| crystal | symmetry | system | method | remark | result |
|---|---|---|---|---|---|
| K₆Mg₃As₄S₁₄ | I2₁3 | temperature: 300 | r²SCAN | - | r2SCAN BTE lattice thermal conductivity along c at 300 K 0.47 W/(m·K) |
| BeSeO₄ | I4̄ | - | HSE | - | computed Eg 6.56 eV |
| Hf₂Pt₂InSb | I4̄2d | - | r2SCAN with the gap of HSE06, with independent particles | - | k_film(365 nm) 2.87; film refractive index at 365 nm 3.83 |
| Hf₂(CN₂)F₆ | P4/mbm | - | r²SCAN | - | bulk elastic modulus 95 GPa |
| Sc4Zr5 | P-6m2 | - | r²SCAN | - | atomic volume 23.3 Å^3/atom |
| K₄Pd₂PoSe₂S | Pmm2 | (011) slab | r2SCAN+rVV10 | - | surface energy σ 0.36 J m⁻² |
| FeB4 | Pnnm | - | r²SCAN | - | ΔHf -0.09 eV/atom |
| K₂(NO₃)(N₃) | Pmc2₁ | - | r2SCAN+rVV10 | - | ΔHf -0.71 eV/atom |
| CsKAs | P4/mbm | (100) slab | r2SCAN+rVV10 | perhaps lowered by a distortion | surface energy σ 0.29 J m⁻² |
| ordered inverse spinel Zn₂TiO₄ | - | (103) slab | r²SCAN | - | surface energy σ 1.25 J m⁻² |
| LiAuGa2 | Fm-3m | (331) surface | r²SCAN | - | work function φ 3.67 eV |
| Ta₄Be₂C₅ | P3̄m1 | - | r²SCAN | - | shear modulus of elasticity 230 GPa; E 552 GPa |